DFT results

Q: What does r2SCAN+rVV10 give for a 3-atom Co cluster on α-cristobalite SiO2(101) with 4.9 F per nm² (unreacted with the surface) (remark: this method missed its lab check; rests on an intact structure that is metastable against reacting with the surface; the flat form isn't level)?
A: The energy of the heaped or upright form less the flat-lying form is 0.04 eV.

Q: What does optB88-vdW//r2SCAN+rVV10 give for the reaction WCl5 → WCl4* + Cl* on clean (100) surface of TiN (1.16 nm² cell) (remark: not checked against measurements)?
A: The reaction energy from the separated reactants to the adsorbed products is -5.43 eV.